First-principles data

compound & case & theory & remark & result \\
\hline
amorphous Nb2O5 & H on O's site, mean over sites & HSE06 & this method missed its lab check; a learned potential made the glass & 0 → +1 charge transition level above the valence band top, atoms fixed in the relaxed structure of charge state 0 2.77 eV; vertical charge transition level below the CBM, charge 0 to +1 1.54 eV \\
amorphous La0.5Nb0.37Ta0.13Ox & - & r²SCAN+rVV10 & a learned potential made the glass & κ_min (Cahill-Pohl, 300 K) 0.75 W m-1 K-1; Cahill-Pohl minimum thermal conductivity at high temperature 0.81 W m-1 K-1; vL 4.37 km/s; transverse sound velocity 2.19 km/s \\
amorphous W–Cu–P (56 at.% W, 39 at.% Cu and 5 at.% P) & - & r2SCAN & a learned potential made the glass; some cells are partly ordered; this method failed its lab check & total thermal conductivity at 300 K 5.25 W m-1 K-1; thermal conductivity (electronic, 300 K) 4.67 W m-1 K-1; phonon thermal conductivity at 300 K 0.58 W m-1 K-1 \\
amorphous lanthanum-silicon-oxygen (18.2 at.% La, 18.2 at.% Si and 63.6 at.% O) & boron incorporated on the silicon site (B_Si), site average, Fermi energy at the valence-band edge, reference phases α-rhombohedral B and pure Si & r2SCAN & the same calculation in HSE06 failed its lab check; a learned potential made the glass & ΔHf of the defect, charge state 0 3.34 eV; ΔHf of the defect, charge state -1 3.84 eV \\
amorphous Si0.63Ba0.37Ox & - & r²SCAN+rVV10 & a learned potential made the glass & harmonic specific heat at 100 K 0.218 J/(g K); harmonic specific heat at 150 K 0.303 J/(g K); harmonic specific heat at 200 K 0.370 J/(g K); harmonic specific heat at 250 K 0.424 J/(g K); harmonic specific heat at 300 K 0.468 J/(g K); harmonic specific heat at 400 K 0.534 J/(g K) \\
amorphous Si89Ti11 oxide & - & r²SCAN+rVV10 & a learned potential made the glass & dens. 2.39 g cm⁻³ \\
amorphous Al0.67Hf0.33Ox & - & r²SCAN+rVV10 & a learned potential made the glass; this method failed its lab check; its conductivities tend to be low & thermal conductivity (Allen-Feldman, 600 K) 1.23 W m-1 K-1 \\
amorphous La62Si20Al18 oxide & - & r2SCAN & a learned potential made the glass & energy of formation -3.461 eV/atom \\